Simulation summary

Compound, Symmetry, Theory, Interband part of Im ε(ω) at a photon energy of 3 eV, Interband part of Im ε(ω) at a photon energy of 5 eV
Cu5Au2Zn, "I4/mmm, no. 139", DFT (r2SCAN), 5.6, 5.0